Computed values

We ran HSE06+D3 on the point defect P_As in monoclinic AsOF (space group P2_1/c) (1 in every 8 substituted) and found that its computed widest DOS gap near the Fermi level E_F is 5.098 eV and its computed HOMO-LUMO gap is 5.098 eV.
When V2MoWO10 (space group P-4) is calculated with BEEF-vdW (remark: doubtful), the atomic volume is 15.4 Å³ per atom.
We ran DFT-PBEsol on the point defect P_Te in tetragonal Co2CuTe4 (space group I4_1/amd) (1 in every 16 substituted) and found that its substitutional energy is 0.25 eV.
We ran DFT-PBEsol on the (100) face of tetragonal AuNbTi (space group P4/nmm) (8.3 Å thick layer) and found that its surface energy is 2.23 J m⁻².
When Cl substituting for O (5-fold site) in Ba2SmCu3O6 (space group P4/mmm) (1 in 24) is calculated with MS-B86bl, the highest spin moment of any atom is 5.019 μB.
When monoclinic Co6Ir2CuRu6 (space group Cm) is calculated with DFT-PBEsol (remark: not the ground state), the DOS within ~0.4 eV of E_F is 1.323 states/eV per atom, the spin polarization P close to the Fermi level is -9.02 %, the highest spin moment of any atom is 1.258 μB and the ΔE_mix vs. R3m Ru2IrCo2 and R3m Ru2CuCo2 is 8.756 meV/atom.
When the neutral point defect V_In (site 2 of 5) in monoclinic Ga2In5P4As3 (space group Cm) (42-atom cell, μ_i = μ_i(pure element)) is calculated with DFT (LDA) (remark: doubtful: it includes the strain energy of another functional's geometry), the formation energy E_f is 3.68 eV.
When trigonal W3V4Ti2 (space group P-3m1) is calculated with DFT-PBEsol, the DOS within ~0.2 eV of E_F is 1.407 states/eV per atom, the shear modulus (VRH average) is 63.73 GPa, the Young's modulus (Voigt–Reuss–Hill average) is 174.0 GPa, the elastic stiffness coefficient c11 is 299.7 GPa, the elastic stiffness coefficient c12 is 172.6 GPa and the elastic stiffness coefficient c13 is 178.7 GPa.
When the neutral point defect V_Zn (site 2 of 2) in rhombohedral Zn4Cd3Se7 (space group R3) (42-atom cell, μ_i = μ_i(pure element)) is calculated with DFT (LDA) (remark: doubtful: it includes the strain energy of another functional's geometry), the formation energy E_f is 3.32 eV.
When the (100) surface of AgCu2Al (space group Pmmn) (8.6 Å film) is calculated with DFT-r2SCAN, the vacuum work function is 4.78 eV.
We ran DFT-r2SCAN on rhombohedral SnIn7La4Ca2Sr2 (space group R-3m) (far configuration) and found that its minimum distance between the two tin atoms is 6.761 Å.
When the point defect Ta_Zr in trigonal ZrHf3S7Te (space group P3m1) (1 in every 4 substituted) is calculated with PET-OMat-S (machine-learned potential) (remark: doubtful: it includes the strain energy of another functional's geometry), the substitutional energy is 1.54 eV.
We ran SevenNet-l3i5 (machine-learned potential) on Ti6CoSe2 (space group P-62m) (remark: without LO-TO splitting) and found that its highest phonon wavenumber at q = 0 (without LO–TO splitting) is 293 1/cm.
When the neutral point defect Mo_i in rhombohedral MoTa3S7Se (space group R3m) (36-atom cell, μ_i = μ_i(pure element)) is calculated with rev-vdW-DF2 (remark: doubtful: it includes the strain energy of another functional's geometry), the formation energy E_f is 1.50 eV.
We ran DFT-PBEsol on the neutral point defect V_Ge in rhombohedral Zn2GeO4 (42-atom cell, μ_i = μ_i(pure element)) and found that its formation energy E_f is 9.42 eV.
When monoclinic Ag5NaAs2S8 (space group Pm) is calculated with DFT-r2SCAN, the atomic volume is 23.0 Å³ per atom.